| formula | space group | system | theory | remark | result |
|---|---|---|---|---|---|
| ruthenium cluster (n = 4) on a bare IrO₂(110) substrate | - | lowest-energy 3D or upright configuration | r2SCAN+rVV10 | the thin slab distorts | min. d(Ru–Ru), intracluster 2.30 Å; shortest bond length to surface O 2.01 Å; total Bader charge of the cluster 1.66 e; net Hirshfeld spin moment of the cluster 5.4 μB; adhesion energy relative to the free cluster frozen in its supported geometry (positive = bound) 10.41 eV |
| ZnInGaO4 | R3m | Pb on Zn's site | r²SCAN | - | minimum Pb–O interatomic distance in charge state +2 2.05 Å; off-centre displacement of the Pb atom at charge +2 0.02 Å; minimum Pb–O interatomic distance in charge state +1 2.15 Å; off-centre displacement of the Pb atom at charge +1 0.06 Å; minimum Pb–O interatomic distance in charge state 0 2.25 Å; off-centre displacement of the Pb atom at charge 0 0.14 Å |